Simulation summary

BiRhTe in #198
functional: r2SCAN
net moment: 0.00 μB per atom